r2SCAN predicts that Nb$_{6}$CoGe in Pm-3, No. 200 has a ρ of 8.56 g/cm^3, a ΔE vs. competing phases of 68 meV atom⁻¹, a crystal binding energy relative to isolated atoms of 6.06 eV atom⁻¹ and a Fermi-level density of states of 0.96 per eV per atom. r2SCAN+D4 gives AuICl2 in C2/m a ρ of 5.38 g/cm^3. r2SCAN predicts that cesium heptafluorotungstate(VI) (CsWF$_{7}$) in Pa-3, No. 205 has a ρ of 4.97 g/cm^3, a ΔE vs. competing phases of -96 meV atom⁻¹ and a crystal binding energy relative to isolated atoms of 4.67 eV atom⁻¹. PBEsol predicts that CaZn$_{2}$Al$_{2}$ in I4/mmm, No. 139 has a ρ of 3.99 g/cm^3 and a Fermi-level density of states of 0.36 per eV per atom. r2SCAN+U predicts that FeIn$_{3}$O$_{6}$ in Ia-3, No. 206 has a ρ of 6.62 g/cm^3 and a ΔE vs. competing phases of 38 meV atom⁻¹. rev-vdW-DF2 predicts that Cs$_{4}$HgTeF$_{4}$ in P3m1, No. 156 has a ρ of 5.19 g/cm^3. PBEsol gives CuSeS in P2$_{1}$3, No. 198 a ρ of 5.72 g/cm^3 and a Fermi-level density of states of 0.55 per eV per atom. r2SCAN+rVV10 gives Nd3Te4 in I-43d a ρ of 7.30 g/cm^3, a ΔE vs. competing phases of 41 meV atom⁻¹ and a Fermi-level density of states of 0.67 per eV per atom. Measurements on it find a density of 7.41 g/cm³ (cubic, theoretical density). r2SCAN predicts that Pa3Ni6Ga5 in Immm has a ρ of 10.73 g/cm^3, a crystal binding energy relative to isolated atoms of 4.83 eV atom⁻¹ and a Fermi-level density of states of 0.601 per eV per atom. r2SCAN gives Rb$_{2}$LiAlF$_{6}$ in R-3m, No. 166 a ρ of 3.87 g/cm^3, a ΔE vs. competing phases of 13 meV atom⁻¹ and a crystal binding energy relative to isolated atoms of 4.65 eV atom⁻¹. r2SCAN+rVV10 predicts that RbSbSe$_{2}$ in C2/c, No. 15 has a ρ of 4.28 g/cm^3, a ΔE vs. competing phases of 20 meV atom⁻¹ and a crystal binding energy relative to isolated atoms of 3.06 eV atom⁻¹. r2SCAN+rVV10 gives Ni$_{2}$TaTe$_{2}$ in C2/m, No. 12 (no spin) a ρ of 9.44 g/cm^3, a crystal binding energy relative to isolated atoms of 4.89 eV atom⁻¹ and a Fermi-level density of states of 0.636 per eV per atom. r2SCAN predicts that Ag3Cl4 in Pm-3m has a ρ of 5.01 g/cm^3, a ΔE vs. competing phases of 29 meV atom⁻¹, a crystal binding energy relative to isolated atoms of 2.57 eV atom⁻¹ and a Fermi-level density of states of 0.60 per eV per atom. r2SCAN predicts that Zr$_{3}$Te in Pm-3m, No. 221 has a ρ of 7.61 g/cm^3, a ΔE vs. competing phases of 198 meV atom⁻¹, a crystal binding energy relative to isolated atoms of 5.21 eV atom⁻¹ and a Fermi-level density of states of 1.12 per eV per atom. r2SCAN+rVV10 gives BiMnMoTe$_{4}$ in R3m, No. 160 a ρ of 7.09 g/cm^3 and a crystal binding energy relative to isolated atoms of 3.35 eV atom⁻¹. r2SCAN+rVV10 gives lanthanum fluoride selenide (LaSeF) in P6$_{3}$/mmc, No. 194 a ρ of 6.26 g/cm^3, a ΔE vs. competing phases of -23 meV atom⁻¹ and a crystal binding energy relative to isolated atoms of 5.99 eV atom⁻¹. r2SCAN gives LiSrH2I in P4mm a ρ of 3.34 g/cm^3, a ΔE vs. competing phases of 77 meV atom⁻¹ and a crystal binding energy relative to isolated atoms of 2.79 eV atom⁻¹. r2SCAN+rVV10 predicts that Ge$_{2}$S$_{3}$ in P-31m, No. 162 has a ρ of 3.29 g/cm^3, a ΔE vs. competing phases of 13 meV atom⁻¹ and a crystal binding energy relative to isolated atoms of 3.82 eV atom⁻¹. r2SCAN+rVV10 gives Janus SnSeS in P3m1 a ρ of 5.15 g/cm^3, a ΔE vs. competing phases of 14 meV atom⁻¹ and a crystal binding energy relative to isolated atoms of 3.55 eV atom⁻¹. r2SCAN predicts that NbRhGe in F-43m, No. 216 has a ρ of 8.51 g/cm^3 and a crystal binding energy relative to isolated atoms of 5.90 eV atom⁻¹. r2SCAN gives NaAcS2 in R-3m a ρ of 4.75 g/cm^3, a ΔE vs. competing phases of 8 meV atom⁻¹ and a crystal binding energy relative to isolated atoms of 4.73 eV atom⁻¹. optB86b-vdW gives LiSnO(OH) in Pmn2$_{1}$, No. 31 a ρ of 4.24 g/cm^3. PBEsol gives Pd$_{4}$SiP in P4/mmm, No. 123 a ρ of 8.92 g/cm^3 and a Fermi-level density of states of 0.63 per eV per atom. r2SCAN predicts that CdSnO3 in R3c has a ρ of 7.48 g/cm^3, a ΔE vs. competing phases of 17 meV atom⁻¹ and a crystal binding energy relative to isolated atoms of 4.20 eV atom⁻¹. Experiment gives CdSnO3 (perovskite type, Pnma) a density of 7.615 g/cm³ (X-ray cell volume). r2SCAN predicts that Na$_{5}$LuW$_{4}$O$_{16}$ in I4$_{1}$/a, No. 88 has a ρ of 5.87 g/cm^3, a ΔE vs. competing phases of 0 meV atom⁻¹ and a crystal binding energy relative to isolated atoms of 5.86 eV atom⁻¹. r2SCAN predicts that TaPtIn in F-43m, No. 216 has a ρ of 13.53 g/cm^3, a ΔE vs. competing phases of 64 meV atom⁻¹ and a crystal binding energy relative to isolated atoms of 5.85 eV atom⁻¹. r2SCAN+rVV10 predicts that CuVO$_{2}$F$_{2}$ in Cmcm, No. 63 has a ρ of 4.80 g/cm^3, a ΔE vs. competing phases of 23 meV atom⁻¹ and a crystal binding energy relative to isolated atoms of 5.03 eV atom⁻¹. r2SCAN gives SmBi(AsO$_{4}$)$_{2}$ in I-4, No. 82 a ρ of 7.07 g/cm^3 and a ΔE vs. competing phases of 0 meV atom⁻¹. PBE gives CuScTe$_{2}$ in P6$_{3}$mc, No. 186 a ρ of 5.73 g/cm^3, a ΔE vs. competing phases of 35 meV atom⁻¹ and a crystal binding energy relative to isolated atoms of 3.87 eV atom⁻¹. r2SCAN gives Cs$_{2}$ZrTeI$_{4}$ in P4mm, No. 99 a ρ of 4.17 g/cm^3 and a crystal binding energy relative to isolated atoms of 3.22 eV atom⁻¹. r2SCAN gives Ruddlesden-Popper Ba$_{2}$ZrO$_{4}$ in I4/mmm, No. 139 a ρ of 6.02 g/cm^3, a ΔE vs. competing phases of -9 meV atom⁻¹ and a crystal binding energy relative to isolated atoms of 6.40 eV atom⁻¹. r2SCAN gives Na$_{2}$(BF$_{4}$)(BH$_{4}$) in Amm2, No. 38 a ρ of 1.85 g/cm^3 and a crystal binding energy relative to isolated atoms of 4.04 eV atom⁻¹.